With r2SCAN meta-GGA, we obtain for an O atom (bonded to 1 In and 2 Ga; 3.22 Å from the defect) at an O vacancy holding two H (charge 0; as two H on metals; the missing O was bonded to 3 Zn; nearest metals Zn at 1.6 Å, Zn at 2.1 Å, Zn at 2.3 Å, Zn at 3.1 Å and In at 3.7 Å) in InGaZnO4 quenched into the amorphous state at 270 K ps⁻¹ (remark: not checked against measurements; a learned potential made the glass; with the core hole its sign may differ) an initial-state O 1s binding-energy shift (relative to its element's mean in the defect-free film) of -0.36 eV and an initial-state O 1s binding-energy shift (relative to the same atom without the defect) of -0.03 eV.